An S atom (in C2H5S; bonded to C, and to Al of the surface; accepting 2 H bonds from O) of reacted EtSH (split into C2H5S (on Al) and H (on O)) on hydroxylated (1-102) surface of α-Al₂O₃ with OH coverages of 4.1 nm⁻² (terminal) and 4.1 nm⁻² (bridging) (surface coverage 0.82 nm⁻²) was studied in HSE06 ΔSCF on r2SCAN+rVV10 geometries (remark: its lab check passed, but had no case like this; other products may be lower), where its BE(S 2p3/2) relative to E_vac of the surface prior to adsorption (single-line experimental calibration) equals 166.80 eV.

Within r2SCAN+rVV10, Sn_2 on clean TaC(100) (most stable of the structures adsorbed flat) is found to have a shortest Sn-Sn distance in the cluster of 3.10 angstrom, a shortest distance to a surface C atom of 2.24 angstrom, a total Bader charge of the cluster of 0.22 e, a cluster net spin magnetic moment from Hirshfeld analysis of 0.0 μ_B and an E_adh, frozen free-cluster reference (positive = bound) of 5.23 eV.